DFT results

Compound & Symmetry & Case & Theory & Remark & Result \\
\hline
K2GeBr3Cl2I & Cm & - & PET-OMat-S (machine-learned potential) & - & minimum optical phonon frequency ω_min at the Γ point (imaginary modes negative) 15.74 1/cm \\
BeMg5S3Se3 & P3m1, trigonal & - & DFT (PBEsol) & - & calculated bandgap 2.70 eV \\
Ta2Nb2CN3 & Cm & -1% uniaxial strain along [100] & r2SCAN meta-GGA & - & cell parameter a 12.10 Å; cell length b 3.002 Å; cell parameter along the c axis 5.184 Å; ρ_calc 11.68 g/cm^3; average distance from each atom to its closest neighbor 2.190 Å; shortest Ta–X distance (X in the first shell) 2.182 Å \\
LuS4Te2Y3 & P1, triclinic & ordered Cm structure & HSE06 hybrid DFT & - & calculated bandgap 2.60 eV \\
MgLaPtIn3 & Pmma & -4.5% biaxial strain in the (001) plane, other dimensions held & rMS-RPBEl & - & electronic density of states near the Fermi level (within about 0.4 eV) 0.332 states/eV per atom \\
Ag2SSe3SiZn & Cm, monoclinic & -2.4% (001) biaxial strain & WC & - & calculated E_g^dir 0.933 eV \\
Ag2CO3 & P21/m, monoclinic & - & DFT-LDA & doubtful & m_h* (harmonic average over directions) 1.260 mₑ \\
Y4AgAuZn2 & Pmm2 & - & MACE-MPA-0 (machine-learned potential) & - & minimum optical phonon frequency ω_min at the Γ point (imaginary modes negative) 30.88 1/cm \\
C4N5Se3 & P-1 & at 4.5 GPa & r2SCAN+D3(BJ) & - & cell parameter a 3.984 Å; cell length b 8.274 Å; cell parameter along the c axis 9.698 Å; ρ_calc 3.927 g/cm^3; average distance from each atom to its closest neighbor 1.473 Å; ⟨d⟩ from the Se site to its 2 NNs 1.811 Å \\
monoclinic fergusonite LuNbO4 & - & - & optB86b-vdW & - & V/N 11.9 Å3/atom \\
YSc4AlN6 & P2/m & - & r2SCAN meta-GGA & - & ⟨d⟩ from the Al site to its 6 NNs 2.206 Å \\
AgFPbSe & P4/nmm, tetragonal & - & r2SCAN meta-GGA & - & m_h* (harmonic average over directions) 0.630 mₑ; isotropic shear modulus μ (Hill approximation) 23.01 GPa; E_VRH 61.60 GPa; elastic stiffness c11 103.3 GPa; elastic stiffness c12 49.80 GPa \\
CoO3Sn & R-3, rhombohedral & - & DFT (PBEsol) & - & net magnetization 0.60 Bohr magnetons per atom \\
C5CrHfTi3 & R3m, rhombohedral & -2.25% (0001) biaxial strain & PET-OMat-S (machine-learned potential) & - & energy difference ΔE with respect to the unstrained lattice 16.94 meV/atom; avg. in-plane stress (+ = tension) -11.87 GPa \\
CaSeO3 & P21/c & +1.5% biaxial strain in the (010) plane & MACE-MPA-0 (machine-learned potential) & - & V/N 15.4 Å3/atom \\
Bi2LiNbO6 & R3, rhombohedral & R3 ordered phase, 40% dissimilar pairs & HSE06 hybrid DFT & doubtful: a label or description may not fit the structure that was computed & optical absorption threshold at 10 per micron 3.918 eV; reflectance (589 nm) 18.56 %; refractive index at 589 nm 2.514; imaginary part of the refractive index at 589 nm 0.000; refractive index at 193 nm 2.546; imaginary part of the refractive index at 193 nm 1.722 \\
Ta6CuP2 & P-62m & - & HSE06 hybrid DFT & - & electronic density of states near the Fermi level (within about 0.2 eV) 0.551 states/eV per atom \\
Lu3Sb2Te & P63/mmc, hexagonal & - & PET-MAD-S 1.6 (machine-learned potential) & - & V/N 27.6 Å3/atom \\
Ru12AlSi3 & P4/mmm & - & DFT (PBEsol) & - & calculated bandgap 0.00 eV \\
AgAuNi2Sn4 & P2/m, monoclinic & - & r2SCAN meta-GGA & - & bulk elastic modulus 101 GPa \\
AlBi3Mo4N12 & C2, monoclinic & - & B3PW91 & - & calculated bandgap 1.91 eV \\
InS & Fm-3m, cubic & external pressure of 1.5 GPa & DFT (PBEsol) & - & electronic density of states near the Fermi level (within about 0.2 eV) 0.473 states/eV per atom; avg. Fermi velocity v_F 8.158 10⁵ m/s; enthalpy relative to the I4/mmm phase 73.21 meV/atom \\
Na2NbO4Tl & I-42m, tetragonal & - & DFT (PBEsol) & without LO-TO splitting & top zone-centre optical mode 779 1/cm \\
Nb5W & Cmmm, orthorhombic & - & r2SCAN meta-GGA & - & ρ_calc 10.21 g/cm^3; average distance from each atom to its closest neighbor 2.811 Å; cell parameter a 4.646 Å; cell length b 13.90 Å; cell parameter along the c axis 3.266 Å; ⟨d⟩ from the W site to its 8 NNs 2.815 Å \\